Simulation summary

When LaYTi$_{2}$O$_{6}$ (space group P4/mmm) is calculated with MACE-MPA-0 (machine-learned potential), the elastic constant C44 is 57.20 GPa, the Poisson's ratio (Hill average) is 0.336, the longitudinal speed of sound in a polycrystal is 7.383 km/s, the transverse speed of sound in a polycrystal is 3.671 km/s and the elastic Debye temperature is 534.1 K.
When TiNbSi$_{4}$ (space group Amm2) is calculated with MACE-MPA-0 (machine-learned potential) (remark: without LO-TO splitting), the highest zone-center phonon frequency is 381 cm⁻¹.
When a sheet of Ge2SSe is calculated with LAK, the hole mass (harmonic mean over directions) is 0.152 m_e.
When CaAuAs (space group P6$_{3}$/mmc) is calculated with r²SCAN (remark: without LO-TO splitting), the highest zone-center phonon frequency is 216 cm⁻¹.
When a two-dimensional structure of Al$_{2}$SeS is calculated with LDA, the lowest optical phonon at the zone centre (negative if imaginary) is 72.31 cm⁻¹.
When sulvanite copper niobium sulfide (space group P$\bar{4}$3m) (-1% uniaxial strain parallel to [001]) is calculated with MACE-MPA-0 (machine-learned potential), the energy relative to the unstrained cell is 0.576 meV/atom and the uniaxial stress, positive in tension is -0.868 GPa.
We ran LDA on TiMo2ReTe8 (space group Pmm2) and found that its density of states within about 0.4 eV of the Fermi level is 0.308 states/eV per atom.
We ran PBEsol on Sr$_{2}$ZrPbO$_{6}$ (space group P4/mmm) (remark: doubtful) and found that its hole mass (harmonic mean over directions) is 1.237 m_e.